First-principles data

compound; symmetry; case; functional; remark; result
cubic TiTaNbRh; F-43m, cubic; -; PET-OMAD-S (machine-learned potential); without LO-TO splitting; maximum zone-center phonon frequency (no LO-TO splitting) 226 cm⁻¹
monoclinic Cu2Au2Ag; C2/c, monoclinic; (001) in-plane biaxial strain of +0.75%; r²SCAN+SOC; -; DOS near E_F (about ±0.2 eV) 0.271 states/eV per atom